{"formula": "MgAgAs-type AuSnTm", "case": "n-type carriers", "xc": "r²SCAN + SOC", "remark": "The undoped crystal's own electrons and holes change the coefficient by 10 μV/K or more up to 10²⁰ per cm³ at 300 K, up to 10²⁰ at 600 K and up to 10²⁰ at 900 K, and the second set's often at heavier doping and lower temperature too. Those values hang on the overlap, and on giving electrons and holes the same relaxation time. r2SCAN can close a real gap. In the DFT code and without spin-orbit coupling, HSE06 gives these bands a gap of 0.19 eV", "Seebeck coefficient at 600 K (doping 1e+18 per cm³) [μV/K]": -39, "Seebeck coefficient at 600 K (doping 1e+19 per cm³) [μV/K]": -45, "Seebeck coefficient at 600 K (doping 1e+20 per cm³) [μV/K]": -93, "Seebeck coefficient at 600 K (doping 1e+21 per cm³) [μV/K]": -67}
{"formula": "Al3O7P", "sg": "#160", "case": "T = 600 K", "xc": "r2SCAN", "frequency below which heat is carried in 100 nm grains (50%) [cm-1]": 125, "frequency below which heat is carried in 100 nm grains (90%) [cm-1]": 434}